DFT results

compound  symmetry  case  method  result
Pd5PtGeSi2 (010) surface  Amm2  t_film = 16.7 Å  HSE12s  DOS within ~0.2 eV of EF 0.162 states/eV per atom
Nb2HfSi2 (100) surface  P4/mbm  t_film = 3.4 Å  HSE06  vacuum work function 3.99 eV